First-principles data

| compound | system | theory | remark | result |
|---|---|---|---|---|
| low-density a-InGaZnO4 (ρ = 4.75 g/cm³) | Zn atom (bonded to 4 O; 1.97 Å from the defect) at an O vacancy (charge +2; the missing O was bonded to 1 In, 1 Ga and 1 Zn; nearest metals Zn at 2.0 Å, In at 2.3 Å, Ga at 2.9 Å, Zn at 3.2 Å and Ga at 3.3 Å) | LAK on r²SCAN geometries | such values missed their lab check; a learned potential made the glass | ⁶⁷Zn quadrupole coupling C_Q (eQV_zz/h) 26.8 MHz |
| amorphous In-Zn mixed oxide with a molar In-to-Zn ratio of 1:3 | Zn atom (bonded to 5 O; 3.75 Å from the defect) at an O vacancy holding one H (charge -1; as H on metal; the missing O was bonded to 1 In and 3 Zn; nearest metals In at 1.4 Å, Zn at 1.8 Å, Zn at 2.1 Å, Zn at 2.7 Å and Zn at 3.3 Å) | r²SCAN | such values missed their lab check; a learned potential made the glass; it may ionize in a larger cell; metals trap two of the electrons, and in HSE06 such forms are almost never as stable as charge +1 | ⁶⁷Zn quadrupole coupling C_Q (eQV_zz/h) -12.2 MHz; η_Q 0.64 |